hexagonal Ga1 Nb1 Pd1 in P6̄m2 by PET-OMat-S (machine-learned potential) -> G_VRH 71.44 GPa, Young's modulus (Voigt–Reuss–Hill average) 187.1 GPa, C11 273.2 GPa, C12 133.2 GPa, C13 108.0 GPa, C33 237.2 GPa
tetragonal In4 N5 Sc1 in I4̄m2 by PET-OMat-S+D3(BJ) (machine-learned potential) -> G_VRH 50.95 GPa, Young's modulus (Voigt–Reuss–Hill average) 135.1 GPa, C11 218.8 GPa, C12 63.06 GPa, C13 108.5 GPa, C33 167.1 GPa
tetragonal Ag1 In1 La1 Mg4 in P4/mmm by PET-OMAD-S (machine-learned potential) -> G_VRH 27.06 GPa, Young's modulus (Voigt–Reuss–Hill average) 67.78 GPa, C11 77.43 GPa, C12 35.71 GPa, C13 27.45 GPa, C33 75.01 GPa
rhombohedral Ge3 S2 Se2 Sn1 in R3m by DFT-PBEsol -> G_VRH 31.55 GPa, Young's modulus (Voigt–Reuss–Hill average) 77.95 GPa, C11 111.1 GPa, C12 25.33 GPa, C13 32.67 GPa, C33 56.88 GPa
half-Heusler LuNiSb, 8 GPa by PET-OMAD-S (machine-learned potential) -> G_VRH 64.98 GPa, Young's modulus (Voigt–Reuss–Hill average) 168.7 GPa, C11 260.6 GPa, C12 78.15 GPa, C44 51.64 GPa, isotropic Poisson ratio (VRH) 0.298
trigonal B2 N1 P1 in P3m1 by DFT-PBEsol -> G_VRH 192.8 GPa, Young's modulus (Voigt–Reuss–Hill average) 449.4 GPa, C11 469.0 GPa, C12 92.85 GPa, C13 61.10 GPa, C33 665.0 GPa
hexagonal Cd1 P1 Rb1 in P6₃/mmc by vdW-DF3-opt1 -> G_VRH 21.55 GPa, Young's modulus (Voigt–Reuss–Hill average) 53.15 GPa, C11 91.66 GPa, C12 33.56 GPa, C13 11.81 GPa
monoclinic Al1 As1 Ga2 P2 in Cm by PET-OMAD-S (machine-learned potential) -> G_VRH 41.38 GPa, Young's modulus (Voigt–Reuss–Hill average) 104.7 GPa, isotropic Poisson ratio (VRH) 0.265, HV (empirical estimate) 6.248 GPa, polycrystalline longitudinal sound velocity 5.697 km s⁻¹, aggregate shear-wave velocity VS 3.220 km s⁻¹